Calculated properties

Within GGA-PBEsol, Na6AsPS8 [#6] (remark: doubtful) is found to have a hole effective mass m_h* harmonically averaged over directions of 3.990 mₑ. Within TPSS, ZrGe2O6 [#162] (remark: doubtful) is found to have a hole effective mass m_h* harmonically averaged over directions of 1.949 mₑ. Rb2PbSn2Se4 [C2/m] was studied in SG4 (remark: doubtful), where its hole effective mass m_h* harmonically averaged over directions equals 0.501 mₑ. CuYS2 [#12] (in the unit cell of YCuSe2) was studied in HSE (remark: doubtful), where its hole effective mass m_h* harmonically averaged over directions equals 0.802 mₑ. Within HSE, LiCaSeF [#129] (remark: doubtful) is found to have a hole effective mass m_h* harmonically averaged over directions of 0.750 mₑ. COS [#160] (at 3 GPa) was studied in rVV10, where its hole effective mass m_h* harmonically averaged over directions equals 2.660 mₑ. ZnBa3P2O [#123] was studied in r²SCAN, where its hole effective mass m_h* harmonically averaged over directions equals 0.384 mₑ. Within TASK, Ne [#229] (remark: doubtful) is found to have a hole effective mass m_h* harmonically averaged over directions of 2.206 mₑ. SnZn2GeP4 [#5] (chemically ordered, C2) was studied in GGA-PBEsol, where its hole effective mass m_h* harmonically averaged over directions equals 0.182 mₑ and its energy relative to the ordered I-4 structure equals 3.153 meV per atom. Within GGA-PBEsol, Mg8SSe7 [#156] is found to have a hole effective mass m_h* harmonically averaged over directions of 0.690 mₑ. Li2SrGeS3Se [Cm] (on the lattice of Li2BaGeS3Se) was studied in r²SCAN, where its hole effective mass m_h* harmonically averaged over directions equals 0.915 mₑ. Within r²SCAN, ScNbO4 [Cmmm] is found to have a hole effective mass m_h* harmonically averaged over directions of 2.070 mₑ, a Voigt–Reuss–Hill shear modulus of 95.07 GPa, a VRH Young's modulus of 246.5 GPa, a Voigt-Reuss-Hill Poisson ratio ν_VRH of 0.297 and an aggregate compressional wave velocity V_P of 8.437 km s⁻¹.